First-principles data

When the monocation [Ni(C$_{4}$H$_{5}$O$_{6}$)(H$_{2}$O)$_{4}$]⁺ in water solution (octahedral, triplet, ligand bound by 1 alcohol OH and 1 carboxyl O, protonated at alcohol O, carboxyl O and coordinated alcohol O; ligand, in any protonation state: L-tartrate) is calculated with ωB97M-V/SMD//B3LYP-D4 with no outer waters, the intrinsic atomic orbital charge on Ni is 1.40 e, the intrinsic atomic orbital charge on the L-tartrate ligand is -0.78 e, the mean intrinsic atomic orbital charge per water ligand is 0.09 e, the intrinsic atomic orbital charge on the most positive H is 0.437 e and the spin population on Ni is 1.78. We ran ωB97M-V/SMD//B3LYP-D4 with no outer waters on aqueous [Ni(NH3)(H2O)5]²⁺ (octahedral, triplet) and found that its intrinsic atomic orbital charge on Ni is 1.39 e, its intrinsic atomic orbital charge on the ammonia ligand is 0.15 e, its mean intrinsic atomic orbital charge per water ligand is 0.09 e, its intrinsic atomic orbital charge on the most positive H is 0.434 e and its spin population on Ni is 1.77. When aqueous [Ni(C6H5O)(H2O)5]⁺ (octahedral, triplet, ligand bound by 1 phenolic O; ligand, in any protonation state: phenolate) is calculated with ωB97M-V/SMD//B3LYP-D4 with no outer waters, the intrinsic atomic orbital charge on Ni is 1.40 e, the intrinsic atomic orbital charge on the phenolate ligand is -0.82 e, the mean intrinsic atomic orbital charge per water ligand is 0.09 e, the intrinsic atomic orbital charge on the most positive H is 0.433 e and the spin population on Ni is 1.77. We ran ωB97M-V/SMD//B3LYP-D4 with no outer waters on the monocation [Ni(C$_{2}$HO$_{4}$)(H$_{2}$O)$_{5}$]⁺ in water solution (octahedral, triplet, ligand bound by 1 carboxyl O, protonated at carboxyl O; ligand, in any protonation state: oxalate) and found that its intrinsic atomic orbital charge on Ni is 1.40 e, its intrinsic atomic orbital charge on the oxalate ligand is -0.79 e, its mean intrinsic atomic orbital charge per water ligand is 0.08 e, its intrinsic atomic orbital charge on the most positive H is 0.435 e and its spin population on Ni is 1.78. We ran ωB97M-V/SMD//B3LYP-D4 with no outer waters on the [Ni(OH)$_{4}$]²⁻ dianion in the aqueous phase (distorted tetrahedral, triplet) and found that its intrinsic atomic orbital charge on Ni is 1.34 e, its mean intrinsic atomic orbital charge per hydroxide ligand is -0.84 e, its intrinsic atomic orbital charge on the most positive H is 0.358 e and its spin population on Ni is 1.76. We ran ωB97M-V/SMD//B3LYP-D4 with no outer waters on the monocation [Ni(H$_{2}$PO$_{2}$)(H$_{2}$O)$_{5}$]⁺ in water solution (octahedral, triplet, ligand bound by 1 O; ligand, in any protonation state: hypophosphite) and found that its intrinsic atomic orbital charge on Ni is 1.40 e, its intrinsic atomic orbital charge on the H2PO2 ligand is -0.78 e, its mean intrinsic atomic orbital charge per water ligand is 0.07 e, its intrinsic atomic orbital charge on the most positive H is 0.434 e and its spin population on Ni is 1.78. We ran ωB97M-V/SMD//B3LYP-D4 with no outer waters on the aqueous species Ni(N$_{2}$H$_{4}$)(H$_{2}$O)$_{5}$²⁺ (octahedral, triplet, ligand bound by 1 amine N; ligand, in any protonation state: hydrazine) and found that its intrinsic atomic orbital charge on Ni is 1.38 e, its intrinsic atomic orbital charge on the N2H4 ligand is 0.21 e, its mean intrinsic atomic orbital charge per water ligand is 0.08 e, its intrinsic atomic orbital charge on the most positive H is 0.435 e and its spin population on Ni is 1.76. When aqueous [Ni(SO4)2(H2O)4]²⁻ (octahedral, triplet, ligand bound by 2 sulfuryl O; ligand, in any protonation state: sulfate) is calculated with ωB97M-V/SMD//B3LYP-D4 with no outer waters, the intrinsic atomic orbital charge on Ni is 1.38 e, the mean intrinsic atomic orbital charge per SO4 ligand is -1.70 e, the mean intrinsic atomic orbital charge per water ligand is 0.00 e, the intrinsic atomic orbital charge on the most positive H is 0.421 e and the spin population on Ni is 1.77. When the monocation [Ni(H$_{2}$PO$_{4}$)(H$_{2}$O)$_{5}$]⁺ in water solution (octahedral, triplet, ligand bound by 1 phosphoryl O, protonated at phosphoryl O ×2; ligand, in any protonation state: phosphate) is calculated with ωB97M-V/SMD//B3LYP-D4 with no outer waters, the intrinsic atomic orbital charge on Ni is 1.40 e, the intrinsic atomic orbital charge on the H2PO4 ligand is -0.77 e, the mean intrinsic atomic orbital charge per water ligand is 0.07 e, the intrinsic atomic orbital charge on the most positive H is 0.438 e and the spin population on Ni is 1.78. When the water-solvated [Ni(H$_{2}$PO$_{4}$)$_{2}$(H$_{2}$O)$_{4}$] complex (octahedral, triplet, ligand bound by 2 phosphoryl O, protonated at phosphoryl O ×4; ligand, in any protonation state: phosphate) is calculated with ωB97M-V/SMD//B3LYP-D4 with no outer waters, the intrinsic atomic orbital charge on Ni is 1.40 e, the mean intrinsic atomic orbital charge per H2PO4 ligand is -0.82 e, the mean intrinsic atomic orbital charge per water ligand is 0.06 e, the intrinsic atomic orbital charge on the most positive H is 0.439 e and the spin population on Ni is 1.78. When aqueous [Ni(OH)(H2O)5]²⁺ (octahedral, quartet) is calculated with ωB97M-V/SMD//B3LYP-D4 with no outer waters (remark: a ligand is largely a radical, so the oxidation state is only formal), the intrinsic atomic orbital charge on Ni is 1.46 e, the mean intrinsic atomic orbital charge per water ligand is 0.10 e, the intrinsic atomic orbital charge on the hydroxide ligand is 0.02 e, the intrinsic atomic orbital charge on the most positive H is 0.452 e and the spin population on Ni is 1.83. We ran ωB97M-V/SMD//B3LYP-D4 with no outer waters on [Ni(HO$_{2}$)$_{3}$(H$_{2}$O)$_{3}$]⁻(aq) (octahedral, triplet, ligand bound by 3 O, protonated at O ×3; ligand, in any protonation state: peroxide) and found that its intrinsic atomic orbital charge on Ni is 1.34 e, its mean intrinsic atomic orbital charge per HO2 ligand is -0.82 e, its mean intrinsic atomic orbital charge per water ligand is 0.04 e, its intrinsic atomic orbital charge on the most positive H is 0.428 e and its spin population on Ni is 1.73.